First-principles data

Co8Ti3Sc [R3m] | r2SCAN meta-GGA (remark: doubtful: a missing or small moment may come from starting with too little spin, or none) | lattice constant a: 4.685 Å | lattice constant c: 22.98 Å | density: 7.528 g/cm³ | mean distance to the nearest neighbour: 2.456 Å | mean distance from Co to its 6 nearest neighbours: 2.343 Å
VWS3Se [P3m1], P_{S} center (site 1 of 6), 1 in 18 | r²SCAN+D3(BJ)-ATM | density of states within about 0.4 eV of the Fermi level: 0.245 states/eV per atom | spin polarisation near the Fermi level: -30.32 % | net spin moment of the cell: 5.828 μB | largest spin moment on one atom: 0.980 μB
MgRhSi2 [Cmcm], (010) surface, 13.4 Å film | r2SCAN meta-GGA | mean distance to the nearest neighbour: 2.493 Å | distance between the film's outermost nuclei: 12.10 Å | shortest distance between two atoms: 2.443 Å
In3MgCaSr3 [R3m] | DFT (PBEsol) | density of states within about 0.4 eV of the Fermi level: 0.601 states/eV per atom | shear modulus (Hill average): 18.80 GPa | Young's modulus (Hill average): 46.71 GPa | highest zone-centre vibration of the computed cell: 174.5 cm⁻¹ | energy of mixing from Sr4MgIn3 and Ca4MgIn3 in the R-3m structure: 9.676 meV/atom | Poisson's ratio (Hill average): 0.242
(100) AgYSe2 surface [P-421m], 16.6 Å film | MACE-MPA-0 (machine-learned potential) | surface energy: 0.45 J/m2
lithium metasilicate [Cmc21], neutral V_{O} center (4-fold site), 36-atom cell, from the pure elements | DFT-LDA (remark: doubtful: it includes the strain energy of another functional's geometry) | formation energy: 6.31 eV
K2PuCl6 [C2/m], (110) surface, 5.9 Å film | LDA+U (remark: doubtful: it includes the strain energy of another functional's geometry) | surface energy: 0.06 J/m2
(0001) ZrHf3Mg3 surface [P63/m], 9.9 Å film | HSE06 hybrid DFT | computed band gap: 0.00 eV
La5PSb4 [I4/mmm], neutral Sb interstitial, 30-atom cell, from the pure elements | SevenNet-l3i5 (machine-learned potential) | formation energy: 3.13 eV
(11-20) CuAuV4C2 surface [P-6m2], 7.2 Å film | HSE06 hybrid DFT | computed band gap: 0.00 eV
V2Nb [Fd-3m], neutral v_{Nb} center, 24-atom cell, Nb-rich | rev-vdW-DF2 (remark: doubtful: it includes the strain energy of another functional's geometry) | formation energy: 5.30 eV
HfMoFe4 [F-43m], Ti substituting for Hf, 1 in 4 | r2SCAN meta-GGA (remark: doubtful) | density of states within about 0.4 eV of the Fermi level: 0.784 states/eV per atom | spin polarisation near the Fermi level: 39.78 % | net spin moment of the cell: 38.69 μB | largest spin moment on one atom: 2.617 μB
CsBr3 [Pnma], (010) surface, 16.4 Å film | r²SCAN+rVV10 | electron affinity: 3.81 eV
Ga2ZnAu2La [P-3m1] | DFT (PBEsol) | lowest optical phonon at the zone centre (negative if imaginary): 56.57 cm⁻¹
AgBSe2 [P-1], 2D form, 1 layer | PBEsol+D3(BJ) | electron affinity: 4.03 eV
Hg4CdS5 [Cm] | DFT (PBEsol) (remark: without LO-TO splitting) | highest zone-center phonon frequency: 286 cm-1